DFT results

GAM gives CuAg₃Hg₂Sn₂S₄Se₄ (P1, no. 1) a ΔE_mix vs. P1 Cu₂HgSnS₂Se₂ and P1 Ag₂HgSnS₂Se₂ of 8.518 meV per atom.